Formula  Case  Theory  Remark  Stable charge across the gap of Si0.75Ge0.25 [e]
SiO2 on Si0.75Ge0.25(001) strained to Si  Si dangling bond (backed by two Si and one Ge, a centre of the Pb family) with added SH near the interface, 0.9 Å into the Si0.75Ge0.25 from interface 1  r2SCAN meta-GGA  one site in one model; shallow levels aren't counted; a lower structure may be missing; its depth differs with its charge  0.00